DFT results

[MACE-MPA-0 (machine-learned potential)] rock-salt lead telluride (Fm3̄m), neutral Oᵢ defect, 32-atom cell, Te-rich: formation energy = -0.83 eV
[GGA-PBE] SnSi₅C₄Ge₂ (P3m1), neutral V_C defect (site 3 of 4), 36-atom cell, from the pure elements: formation energy = 1.93 eV
[GGA-PBEsol] InGaAl₂N₄ (Cm), neutral V_Ga defect (site 2 of 2), 32-atom cell, from the pure elements: formation energy = 7.50 eV
[PW91] GeSi₂C₂Sn (P3m1), neutral V_Ge defect, 24-atom cell, from the pure elements (remark: doubtful: it includes the strain energy of another functional's geometry): formation energy = 0.21 eV
[DFT-LDA] AlF3 (Pm-3m), neutral F vacancy, 32-atom cell, Al-rich (remark: doubtful: it includes the strain energy of another functional's geometry): formation energy = 2.23 eV
[GGA-PBE] Ga₂Al₂N₃P (P3m1), neutral V_Ga defect (4-fold site), 32-atom cell, from the pure elements (remark: doubtful: it includes the strain energy of another functional's geometry): formation energy = 4.99 eV
[PBE+D4] RbLuS₂ (R3̄m), neutral Rbᵢ defect, 28-atom cell, from the pure elements: formation energy = 3.51 eV
[SevenNet-l3i5 (machine-learned potential)] VMoS₂Se₂ (P3m1), neutral Va_V defect, 24-atom cell, from the pure elements (remark: doubtful: it includes the strain energy of another functional's geometry): formation energy = 4.05 eV
[GGA-PBE] HAl5O8 (P63mc), neutral O vacancy (site 2 of 4), 28-atom cell, from the pure elements: formation energy = 6.54 eV
[GGA-PBE] Ba₂PbTiO₆ (P4mm), neutral V_Ti defect, 40-atom cell, from the pure elements: formation energy = 14.45 eV
[rVV10] SnWS2TeSe (P3m1), neutral Te-on-Se antisite, 24-atom cell, from the pure elements: formation energy = 0.48 eV
[DFT-LDA] HfTe2 (P-3m1), neutral F interstitial, 27-atom cell, Hf-rich (remark: doubtful: it includes the strain energy of another functional's geometry): formation energy = -2.63 eV
[SevenNet-l3i5 (machine-learned potential)] Ga₃PO₇ (R3m), neutral Oᵢ defect, 33-atom cell, from the pure elements: formation energy = 2.29 eV
[PET-OMat-S (machine-learned potential)] CaZrCo₄Si₄ (C2/m), neutral V_Si defect (site 1 of 2), 30-atom cell, from the pure elements: formation energy = 3.47 eV
[MACE-MPA-0 (machine-learned potential)] MoIr (P6̄m2), neutral Ir_Mo defect, 36-atom cell, Mo-rich: formation energy = 0.22 eV
[PET-OMat-S (machine-learned potential)] MoCrAlC (P6₃mc), neutral Al_Mo defect, 32-atom cell, from the pure elements: formation energy = 0.78 eV